Computed values

Within r²SCAN+rVV10, cubic La(111)/CeO₂(111) (remark: this method failed a lab check: work of separation) is found to have a work per unit area to separate the interface into two free surfaces of 2.63 J m⁻².